First-principles data

When La4AsO4I (space group P4/mmm) (temperature: 300) is calculated with Boltzmann equation in PET-MAD, on a structure that the potential relaxed and DFT didn't, the off-diagonal share of the lattice thermal conductivity at 300 K in an MLIP-based BTE calculation is 2 %, the MLIP-BTE ratio of four-phonon to total scattering for heat-conducting modes at T = 300 K is 11 % and the thermal-conductivity-weighted median phonon mean free path at 300 K from the BTE with a machine-learning interatomic potential is 23.4 nm. When MgGa$_2$SiN$_4$ (space group Pmn2$_1$, #31) is calculated with DFT (r2SCAN), the calculated density is 4.69 g/cm3, the E$_{compound}$ − E$_{competing}$ phases is 6 meV per atom and the cohesive energy E$_c$ is 4.91 eV/atom. When Y$_2$WSiO$_8$ (space group I-4, #82) is calculated with hybrid DFT (HSE06), the calculated minimum direct energy gap is 4.68 eV and the calculated density is 6.19 g/cm3. When Ti2MoB2 (space group Cmmm) is calculated with a learned potential, which relaxed it where DFT didn't, the relaxed volume (MLIP only) is 11.45 Å³ per atom, the formation energy E$_f$ from a purely MLIP-based relaxation is -0.626 eV/atom and the energy above the convex hull after relaxation with a machine-learned potential alone is 52 meV per atom. We ran DFT (r2SCAN) on Sr(OCN)$_2$ (space group Fdd2, #43) and found that its calculated band gap is 5.7 eV. When Cs3AuSn4 (space group Pmmn) is calculated with DFT (r2SCAN), the net magnetization is 0.0 μB per atom. We ran rev-vdW-DF2 on Pt2Al3 (space group P-3m1) and found that its calculated density is 9.71 g/cm3, its E$_{compound}$ − E$_{competing}$ phases is -38 meV per atom and its DOS at the Fermi level is 0.18 per eV per atom. Experiment gives Pt2Al3 (phase not stated) a density of 9.862 g/cm³ (phase stable below 1794 K, X-ray). When Pb$_5$Ta$_4$O$_{15}$ (space group P-3m1, #164) is calculated with hybrid DFT (HSE06), the calculated minimum direct energy gap is 4.07 eV, the calculated band gap with SOC is 3.88 eV, the calculated density is 10.22 g/cm3 and the E$_{compound}$ − E$_{competing}$ phases is 57 meV per atom. We ran r²SCAN+rVV10 on Li$_3$BN$_2$ (space group I4/mmm, #139) and found that its wavenumber of the softest optical phonon is 210 cm-1, its highest zone-centre vibrational frequency including the LO shift is 1803 cm-1 and its total width Δω of the hyperbolic spectral ranges is 396 cm-1. We ran DFT (r2SCAN) on NaYPt$_2$As$_2$ (space group P6$_3$/mmc, #194) and found that its calculated band gap is 0.0 eV. We ran HSE06+D3 on AgHgNO3 (space group P-6m2) and found that its calculated band gap is 2.5 eV. We ran isotropic Eliashberg theory in r²SCAN on Li7Tl (space group Fm-3m) and found that its isotropic Eliashberg T$_c$ (r2SCAN) is 0.8 K. When WReC (space group P3m1, #156) is calculated with DFT (r2SCAN), the V/N is 12 Å³ per atom. When ScZnSn (space group P6$_3$/mmc, #194) is calculated with DFT (r2SCAN), the intrinsic resistivity at 300 K is 26 uOhm cm. We ran rev-vdW-DF2 on Th2RuI2 (space group P-3m1) and found that its formation energy is -0.9 eV/atom. When SrVO$_2$N (space group P4mm, #99) is calculated with DFT (r2SCAN), the net magnetization is 0.0 μB per atom.